Computed values

Formula & System & Theory & Remark & Result \\
\hline
hydroxylated ZrO2(-111) in the monoclinic phase, with 4.5 bridging OH/nm² & reaction O-H* + MoCl5 → O-MoCl4* + HCl at a full inhibitor layer of aniline (bound by aniline + OH* → C6H6N* + H2O; 2.3 per nm²), less one molecule per cell,, surface cell area 1.33 nm² & HSE06-D3(BJ)//r2SCAN+rVV10 & not checked against measurements & reaction energy (from the separated reactants to the adsorbed products) -3.35 eV; reaction energy (from the separated reactants to the separated products) -2.78 eV \\
a-InGaZnO (In:Ga:Zn = 1:1:4) & O atom (bonded to 2 Ga and 1 Zn; 1.94 Å from the defect) at an O vacancy (charge +2; the missing O was bonded to 1 In, 1 Ga and 2 Zn; nearest metals Ga at 2.0 Å, Zn at 2.1 Å, Zn at 2.6 Å, In at 2.7 Å and Zn at 3.2 Å) & HSE06 on r2SCAN geometries & such values missed their lab check; a learned potential made the glass; includes a lasting rearrangement of the glass & quadrupole coupling C_Q of ¹⁷O 6.55 MHz \\
interstitial oxygen at the Σ = 9 (221)[1-10] symmetrical tilt grain boundary in NiAl with the CsCl structure & one impurity atom per 0.74 nm² & DFT (PBEsol) & not checked against measurements; the cut leaves faces that lie above the crystal's plain ones & Rice-Wang change in the work of separation per solute atom (negative if embrittling) (solute at its most stable site on either fracture surface) -0.96 eV \\
reaction RhOI2⁺(g, rearranged) → RhOI(g) + I⁺(g) & - & ωB97M-V//ωB97X-D3(BJ) & not checked against measurements; includes a large, rough spin-orbit shift; unsure, as CCSD(T) disagrees & dissociation energy at 0 K 2.83 eV \\
a 4-layer stack of MoSe2 in AbA BcB CaC AbA stacking & sites lettered from the bottom, anions in capitals, doped by two symmetric gates, carriers at 300 K, atoms held fixed & rev-vdW-DF2 with spin-orbit coupling & not checked against measurements; rough if the carriers fill a light pocket & Fermi level minus the valence band maximum with 3×10¹³ holes per cm² -55 meV; Fermi level minus the valence band maximum with 1×10¹³ holes per cm² -9 meV; Fermi level minus the valence band maximum with 0.3×10¹³ holes per cm² 31 meV; Fermi level minus the conduction band minimum with 0.3×10¹³ electrons per cm² -62 meV; Fermi level minus the conduction band minimum with 1×10¹³ electrons per cm² -28 meV; Fermi level minus the conduction band minimum with 3×10¹³ electrons per cm² 7 meV \\
a regular Si-O bond near the interface of SiO2 on the polar faces of 4H-SiC & 0.1 Å into the amorphous SiO2 from interface 1, the Si face, (0001), of 4H-SiC against SiO2, total charge 0, reaction: Si-O + H2 → Si-H + H-O & HSE06 hybrid DFT & one path at one site in one model; not checked against measurements & reverse barrier 0.78 eV \\
(010)-oriented YF3 surface & reaction Y* + 3 F* + 2 CH4(g) → Y vacancy + YF(CH3)2(g) + 2 HF(g) at a top Y atom (originally bonded to 8 F), 1.66 nm² supercell & ωB97M-V//r2SCAN+rVV10 & r2SCAN+rVV10 missed its lab check on which materials etch & overall reaction energy per atom removed 12.08 eV \\
reaction Al(CH3CH(CH2)CH3)3* + TiCpCl3* → Al(CH3CH(CH2)CH3)3Cl* + TiCpCl2* on Al-terminated Al3Ti(110) & - & rev-vdW-DF2 & this method puts whole depositions too far uphill & reaction energy (each species adsorbed separately) -0.95 eV \\